Calculated properties

TiSbCO5 (C2/m) | r2SCAN+U+rVV10 | formation energy per atom -1.99 eV per atom